Computed values

Sc2Co5SiB2 (space group P4/mbm); DFT-r2SCAN; electrons per atom (filled shells, B 2p): 2.7; band centre from the Fermi level (filled shells, B 2p): -4.24 eV
Ba2AuF6 (space group Cmce); DFT-r2SCAN; mean Bader charge (Ba): 1.73 e; mean Bader charge (Au): 1.10 e; mean Bader charge (F): -0.76 e
SrAuScS3 (space group P21/m); DFT-r2SCAN; elastic constant (C46): 12.3 GPa
monoclinic SrTe2F10 (space group C2/c, #15); r²SCAN+rVV10; mean Bader charge (Sr): 1.79 e; mean Bader charge (Te): 2.80 e; mean Bader charge (F): -0.74 e